DFT results

isolated lithium atom on a free-standing hexagonal BN monolayer with a divacancy (at the transition state for passing through) was studied in r²SCAN+rVV10, where its deformation energy of the sheet equals 0.30 eV.

the aqueous cleavage of the Si-H bond of Si-H at a corner of a ten-atom cage cut from silicon and capped with H, as on a (111) face (a cluster model of silicon) by HF (3 further explicit waters, etchant at 1 mol/L, direct path with no adduct) was studied in LC-ωPBE-D3(BJ)/SMD//B3LYP-D4 (remark: this method missed its lab check), where its Gibbs energy barrier at 25 °C (largest rise from the reactants or any minimum reached first) equals 136.5 kJ/mol and its log10 of the Eyring rate per bond in s⁻¹ (25 °C, 1 mol/L of etchant) equals -11.1.

The reaction [C4H9S]* + Hf(MeCp)2Me(OMe) → Me* + [C4H9S]Hf(MeCp)2(OMe) (Hf(MeCp)2Me(OMe) = methoxo(methyl)bis(methylcyclopentadienyl)hafnium) at a full inhibitor layer of butanethiol (bound by BuSH + OH* → C4H9S* + H2O; 3.3 per nm²), less one molecule per cell, on amorphous HfO2 with 6.7 OH/nm² (1.19 nm² cell, gas at 10 Pa) was studied in transition-state theory on optB88-vdW//r²SCAN+rVV10 (remark: not checked against measurements; one patch of a glass that a learned potential made; with estimated vibrations), where its log10 of the net rate per site in s⁻¹, ignoring competing reactions (150 °C) equals -14.7, its log10 of the net rate per site in s⁻¹, ignoring competing reactions (250 °C) equals -11.2 and its log10 of the net rate per site in s⁻¹, ignoring competing reactions (350 °C) equals -8.8.

aluminum oxide (Al2O3) [R-3c, #167] (corundum-type structure, in tension along [10-11], other stresses relaxed) was studied in HSE06 on r²SCAN geometries (remark: the same calculation in r2SCAN missed its lab check), where its ideal tensile strength (estimated at r2SCAN's peak strain) equals 30.7 GPa.

Within HSE06-D3(BJ)//r²SCAN+rVV10, the reaction Hf(CH3)* + 3 F* → HfF3(CH3)(g) at the added Hf atom (originally bonded to 6 F) on HfF4(100) with one added HfF4 unit (1.52 nm² cell) (remark: not checked against measurements) is found to have a desorption energy of the etch product of 1.63 eV.

one K atom on free-standing pristine monolayer 1H-MoS2 (where it lands) was studied in r²SCAN+rVV10 (remark: the spin state depends on the k-mesh), where its Hirshfeld moment of K equals 0.00 μB and its net spin moment equals 1 μB.

an extra Na atom in amorphous SiOₓ with x = 1.5 (charge +1, mean over cells) was studied in PBEsol on r²SCAN geometries (remark: not checked against measurements; the glass is a bond-switching model), where its barrier to migrate 10 Å from its lowest site equals 0.43 eV.

Within r²SCAN on r²SCAN+rVV10 geometries, 2H-WS2 (P63/mmc) containing 2.3×10²¹ cm⁻³ substitutional Ta_W defects (12.5% of W sites) (bulk layered crystal, periodic array of neutral dopants, at the undoped r2SCAN+rVV10 lattice, no spin-orbit coupling) (remark: not checked against measurements) is found to have a shift on doping of the lowest level into which the conduction band edge splits of 0.087 eV, a spectral weight of the lowest level into which the conduction band edge splits of 68 %, a shift on doping of the second-lowest level into which the conduction band edge splits of 0.163 eV and a spectral weight of the second-lowest level into which the conduction band edge splits of 23 %.

The reaction RuO4 → RuO3* + O* at a full inhibitor layer of butanethiol (bound by BuSH → C4H9S* + ½ H2; 5.6 per nm²) on clean TiN(100) (1.78 nm² cell) was studied in r²SCAN+rVV10 (remark: not checked against measurements; a surface atom is drawn up, over an unknown barrier; from a constrained structure, not a true saddle; other bonds change too; the inhibitors move aside, over an unknown barrier; the reference layer relaxed to a lower form; the top may be a constrained point on the way into the layer), where its transition-state energy (relative to the separated reactants) equals 0.72 eV and its shift of the transition-state energy by the inhibitor (inhibited less uninhibited surface, each at its best site) equals 7.71 eV.

Within transition-state theory on r²SCAN+rVV10, the reaction Ru(EtCp)2 → C14H17Ru* + H* (by C-H scission; Ru(EtCp)2 = bis(ethylcyclopentadienyl)ruthenium) at a full inhibitor layer of bis(dimethylamino)dimethylsilane (bound by SiMe2(NMe2)2 → SiC6H17N2* + ½ H2; 2.0 per nm²) on bare Mo(110) (1.54 nm² cell, gas at 10 Pa) (remark: not checked against measurements; an unconfirmed saddle; assumes that the H is carried off; the inhibitors move aside, over an unknown barrier; with estimated vibrations) is found to have a log10 of the net rate per site in s⁻¹, ignoring competing reactions (150 °C) of -2.3, a log10 of the net rate per site in s⁻¹, ignoring competing reactions (250 °C) of -2.1 and a log10 of the net rate per site in s⁻¹, ignoring competing reactions (350 °C) of -2.0.

V_O with added F near the a-HfO2/a-InGa3Zn2O8 interface (1.4 Å into the amorphous InGa3Zn2O8 from interface 1) was studied in HSE (remark: one site in one model; includes a wider rearrangement of the stack; not checked against measurements), where its binding energy (positive if bound) relative to a free F atom (charge +1 before and after) equals 5.37 eV.

single Bi adatom on a free-standing pristine 1H-NbS2 monolayer was studied in RPBE on rev-vdW-DF2 geometries (remark: the same calculation in r2SCAN+rVV10 missed its lab check), where its binding energy (at its deepest site, against the free atom, positive if bound) equals 1.91 eV and its energy relative to the free atom (at the transition state for passing through) equals 3.23 eV.

Within GGA-PBEsol, an interstitial O atom in B1 N1 [F-43m, #216] (charge -2) is found to have a distance from O to B (the 4 nearest B) of 1.48 Å, a stretching force constant between O and B (the 4 nearest B) of 7.6 eV/Å², a distance from O to N (the 6 nearest N) of 2.00 Å and a stretching force constant between O and N (the 6 nearest N) of 20.1 eV/Å².

Within r²SCAN+rVV10, HexSH adsorbed on α-cristobalite SiO2(101) with 2.4 OSiMe3 and 2.4 OH per nm² (coverage 0.61 per nm², intact) (remark: one of several forms of this termination) is found to have a shortest hydrogen bond (O-H···S, from the surface's H to the acceptor) of 2.29 Å.

Within rev-vdW-DF2//r²SCAN+rVV10, the reaction Cr* + 3 Hacac(g) → Cr vacancy holding 3 H + Cr(acac)3(g) at a top Cr atom (originally bonded to 5 O) on clean Cr2O3(01-12) (1.32 nm² cell) (remark: r2SCAN+rVV10 missed its lab check on which materials etch) is found to have an overall reaction energy per atom removed of -1.86 eV.

Within HSE, the tetragonal P42/nmc phase of HfO2 with Y (6.25% of cation sites) and Gd (6.25% of cation sites), charge-balanced by vacancies on 3.12% of the O sublattice (stress-free, one quasi-random Hf28Y2Gd2O62 cell) (remark: not checked against measurements; the tetragonal cell is distorted, and is tetragonal only on average) is found to have a mean optical permittivity of 4.35.